Crystal & Case & Method & Remark & Initial-state chemical shift of the O 1s binding energy from its mean in the defect-free film [eV] & Change in the atom's initial-state O 1s binding energy on introducing the defect [eV] \\
\hline
In-Ga-Zn oxide (amorphous, 2:3:1 metal atomic ratio) & O atom (bonded to 1 In and 2 Ga; 1.73 Å from the defect) at an O vacancy holding two H (charge +2; as one H on metal and a hydroxyl; the missing O was bonded to 1 In and 2 Ga; nearest metals Ga at 1.8 Å, In at 2.2 Å, Ga at 2.5 Å, Ga at 3.4 Å and Ga at 3.8 Å) & r2SCAN meta-GGA & not checked against measurements; a learned potential made the glass; without the cell's charged background, about 0.2 eV higher per unit of positive charge; with the core hole its sign may differ & 0.00 & 0.79 \\
In-Ga-Zn oxide (amorphous, 1:1:4 metal atomic ratio) & O atom (bonded to 3 In and 1 Zn; 3.11 Å from the defect) at an O vacancy with one H 4.2 Å away (charge -1; as H on metal; the missing O was bonded to 4 Zn; the metals nearest to the vacant site are Zn at 1.5 Å, Zn at 1.7 Å, In at 2.1 Å, Zn at 2.7 Å and Zn at 3.3 Å) & r2SCAN meta-GGA & not checked against measurements; a learned potential made the glass; it may ionize in a larger cell; metals trap two of the electrons, and in HSE06 such forms are almost never as stable as charge +1; without the cell's charged background, about 0.2 eV higher per unit of positive charge; with the core hole its sign may differ & -0.19 & -0.07 \\
amorphous InGaO_x (In/Ga = 1/2) & O atom (bonded to 2 Ga; 3.14 Å from the defect) at interstitial H (charge -1; as a hydroxyl; nearest metals Ga at 2.4 Å, In at 2.7 Å, Ga at 2.8 Å, Ga at 3.1 Å and Ga at 3.2 Å) & r2SCAN meta-GGA & not checked against measurements; a learned potential made the glass; metals trap two of the electrons, and in HSE06 such forms are almost never as stable as charge +1; includes a lasting rearrangement of the glass; without the cell's charged background, about 0.2 eV higher per unit of positive charge; with the core hole its sign may differ & -0.94 & -0.12 \\
In-Ga-Zn oxide (amorphous, 3:1:2 metal atomic ratio) & O atom (bonded to 2 In and 2 Zn; 3.67 Å from the defect) at interstitial H (charge -1; as a hydroxyl; nearest metals Zn at 2.6 Å, In at 2.8 Å, Ga at 2.8 Å, In at 2.8 Å and Zn at 2.9 Å) & r2SCAN meta-GGA & not checked against measurements; a learned potential made the glass; it may ionize in a larger cell; metals trap two of the electrons, and in HSE06 such forms are almost never as stable as charge +1; without the cell's charged background, about 0.2 eV higher per unit of positive charge; with the core hole its sign may differ & 0.24 & -0.17 \\
amorphous In-Ga-Zn oxide (In:Ga:Zn = 1:1:2) & O atom (bonded to 2 In, 1 Ga and 1 Zn; 3.97 Å from the defect) at interstitial H (charge +1; as a hydroxyl; nearest metals Zn at 2.3 Å, Zn at 2.4 Å, Ga at 2.8 Å, Zn at 3.1 Å and Ga at 3.2 Å) & r2SCAN meta-GGA & not checked against measurements; a learned potential made the glass; without the cell's charged background, about 0.2 eV higher per unit of positive charge; with the core hole its sign may differ & 0.94 & 0.06 \\
amorphous Ga-Zn oxide (Ga:Zn = 1:1) & O atom (bonded to 1 Ga and 2 Zn; 3.70 Å from the defect) at an O vacancy holding one H (charge +1; as H on metal; the missing O was bonded to 1 Ga and 3 Zn; nearest metals Zn at 2.0 Å, Zn at 2.0 Å, Ga at 2.1 Å, Zn at 2.1 Å and Ga at 3.2 Å) & r2SCAN meta-GGA & not checked against measurements; a learned potential made the glass; without the cell's charged background, about 0.2 eV higher per unit of positive charge; with the core hole its sign may differ & -0.69 & -0.02 \\
amorphous InZnO_x (In/Zn = 2/1) & O atom (bonded to 3 In and 1 Zn; 2.90 Å from the defect) at interstitial H (charge -1; as H on metal; nearest metals In at 1.9 Å, In at 2.0 Å, In at 2.2 Å, In at 3.0 Å and Zn at 3.3 Å) & r2SCAN meta-GGA & not checked against measurements; a learned potential made the glass; usually not the lowest form at this charge; includes a lasting rearrangement of the glass; without the cell's charged background, about 0.2 eV higher per unit of positive charge; with the core hole its sign may differ & 0.47 & 0.12 \\
amorphous InZnO_x (In/Zn = 1/2) & O atom (bonded to 2 In and 2 Zn; 2.86 Å from the defect) at an O vacancy holding one H (charge +1; as H on metal; the missing O was bonded to 1 In and 3 Zn; nearest metals Zn at 1.9 Å, Zn at 1.9 Å, In at 2.4 Å, Zn at 2.8 Å and In at 3.0 Å) & r2SCAN meta-GGA & not checked against measurements; a learned potential made the glass; includes a lasting rearrangement of the glass; without the cell's charged background, about 0.2 eV higher per unit of positive charge; with the core hole its sign may differ & 0.06 & -0.31 \\
amorphous InGaO_x (In/Ga = 3/1) & O atom (bonded to 2 In and 1 Ga; 3.40 Å from the defect) at an O vacancy (charge 0; the missing O was bonded to 2 In and 1 Ga; nearest metals In at 1.6 Å, Ga at 1.6 Å, In at 2.3 Å, In at 3.2 Å and Ga at 3.5 Å) & r2SCAN meta-GGA & not checked against measurements; a learned potential made the glass; with the core hole its sign may differ & 0.13 & 0.07 \\
In-Ga-Zn oxide (amorphous, 1:4:1 metal atomic ratio) & O atom (bonded to 1 In, 1 Ga and 1 Zn; 3.44 Å from the defect) at an O vacancy with one H 2.0 Å away (charge -1; as H on metal; the missing O was bonded to 1 In and 2 Ga; the metals nearest to the vacant site are Ga at 1.5 Å, In at 1.6 Å, Ga at 2.3 Å, Ga at 3.3 Å and Zn at 3.6 Å) & r2SCAN meta-GGA & not checked against measurements; a learned potential made the glass; metals trap two of the electrons, and in HSE06 such forms are almost never as stable as charge +1; without the cell's charged background, about 0.2 eV higher per unit of positive charge; with the core hole its sign may differ & -0.26 & 0.05 \\
In-Ga-Zn oxide (amorphous, 3:2:1 metal atomic ratio) & O atom (bonded to 2 In and 2 Ga; 3.28 Å from the defect) at interstitial H (charge -1; as a hydroxyl; nearest metals Ga at 2.5 Å, Ga at 2.6 Å, Ga at 2.6 Å, In at 2.8 Å and In at 2.8 Å) & r2SCAN meta-GGA & not checked against measurements; a learned potential made the glass; it may ionize in a larger cell; metals trap two of the electrons, and in HSE06 such forms are almost never as stable as charge +1; includes a lasting rearrangement of the glass; without the cell's charged background, about 0.2 eV higher per unit of positive charge; with the core hole its sign may differ & 0.32 & -0.28 \\
In-Ga-Zn oxide (amorphous, 10:1:1 metal atomic ratio) & O atom (bonded to 3 In and 1 Ga; 3.47 Å from the defect) at interstitial H (charge -1; as H on metal; nearest metals In at 1.7 Å, Zn at 2.2 Å, Ga at 3.0 Å, In at 3.1 Å and In at 3.5 Å) & r2SCAN meta-GGA & not checked against measurements; a learned potential made the glass; usually not the lowest form at this charge; includes a lasting rearrangement of the glass; without the cell's charged background, about 0.2 eV higher per unit of positive charge; with the core hole its sign may differ & 0.07 & 0.18 \\
InGaZnO$_{4}$ (amorphous, low density, 5.24 g/cm³) & O atom (bonded to 4 In; 3.98 Å from the defect) at an O vacancy with one H 2.5 Å away (charge -1; as H on metal; the missing O was bonded to 2 In and 2 Zn; the metals nearest to the vacant site are In at 1.7 Å, Zn at 1.8 Å, In at 2.1 Å, Zn at 2.3 Å and Ga at 3.4 Å) & r2SCAN meta-GGA & not checked against measurements; a learned potential made the glass; it may ionize in a larger cell; metals trap two of the electrons, and in HSE06 such forms are almost never as stable as charge +1; without the cell's charged background, about 0.2 eV higher per unit of positive charge; with the core hole its sign may differ & -0.44 & -0.14 \\
amorphous GaZnO_x (Ga/Zn = 2/1) & O atom (neighbours Ga at 1.81 Å (which has 4 O), Ga at 1.87 Å (4 O), Zn at 2.05 Å (5 O); 3.09 Å from the defect) at an O vacancy holding one H (charge +1; as H on metal; the missing O was bonded to 3 Ga; nearest metals Ga at 1.7 Å, Ga at 2.1 Å, Ga at 3.0 Å, Ga at 3.0 Å and Zn at 3.1 Å) & r2SCAN meta-GGA & not checked against measurements; a learned potential made the glass; without the cell's charged background, about 0.2 eV higher per unit of positive charge; with the core hole its sign may differ & 0.80 & -0.16 \\
amorphous InGaO_x (In/Ga = 1/5) & O atom (bonded to 3 Ga; to 4 Ga without the defect; 2.50 Å from the defect) at interstitial H (charge -1; as a hydroxyl; nearest metals Ga at 2.5 Å, Ga at 2.5 Å, Ga at 2.6 Å, Ga at 2.6 Å and Ga at 3.0 Å) & r2SCAN meta-GGA & not checked against measurements; a learned potential made the glass; metals trap two of the electrons, and in HSE06 such forms are almost never as stable as charge +1; without the cell's charged background, about 0.2 eV higher per unit of positive charge; with the core hole its sign may differ & -0.58 & -0.85 \\
In-Ga-Zn oxide (amorphous, 4:1:1 metal atomic ratio) & O atom (bonded to 2 In, 1 Ga and 1 Zn; 3.49 Å from the defect) at an O vacancy holding one H (charge -1; as H on metal; the missing O was bonded to 2 In, 1 Ga and 1 Zn; nearest metals In at 1.7 Å, Ga at 1.8 Å, Zn at 2.3 Å, In at 2.5 Å and Zn at 3.8 Å) & r2SCAN meta-GGA & not checked against measurements; a learned potential made the glass; metals trap two of the electrons, and in HSE06 such forms are almost never as stable as charge +1; without the cell's charged background, about 0.2 eV higher per unit of positive charge; with the core hole its sign may differ & 0.27 & 0.10 \\